First-principles data

[N12] BaCu2TiS4 (barium copper titanium sulfide) [#23]: minimum optical phonon frequency ω_min at the Γ point (imaginary modes negative) = -37.30 cm⁻¹
[PBEsol] As1 C2 Ga1 V4 [#187]: atomic volume = 12 Å³ per atom
[EAM (force field)] Ta2Pt9Ni intermetallic [#123]: compression modulus = 213 GPa
[HISS] C6H6S6 [#14]: conduction-band effective mass = 1.45 m₀
[rSCAN] Ba2CaN2 (barium calcium nitride) [#139] (remark: doubtful: it includes the strain energy of another functional's geometry): E_f = -0.4 eV atom⁻¹
[r²SCAN] Ge1 Hg1 O6 Te1 [#149]: compression modulus = 133 GPa
[HSE06] SrZnF4 [I41/a], +1.5% biaxial strain in the (100) plane: calculated energy gap = 7.5 eV
[PET-MAD-S 1.6 (machine-learned potential)] La1 Se1 Te1 Tl1 [#187]: E_f = -1.5 eV atom⁻¹